Within r2SCAN+rVV10 with HSE06 band edges, zircon-type GdVO4(110) covered by hexagonal Mg(10-10) (remark: this method failed a lab check: a barrier's change between two metals on one substrate; 4f levels left out) is found to have an electron barrier of 0.36 eV and a hole barrier of 4.10 eV.
Within r2SCAN+rVV10 with HSE06 band edges, orthorhombic GdAlO3(001) covered by cubic Nb3Sn(110) (remark: this method failed a lab check: a barrier's change between two metals on one substrate; 4f levels left out) is found to have an electron barrier of 2.64 eV and a hole barrier of 4.19 eV.
Within r2SCAN+rVV10 with HSE06 band edges, Mo(110) deposited on scheelite-structured BaWO4(101) is found to have an electron barrier of 1.84 eV.
SiGe(110) contacted by Ti5Ge3 was studied in r2SCAN with HSE06 band edges, where its electron barrier equals 0.44 eV and its hole barrier equals 0.59 eV.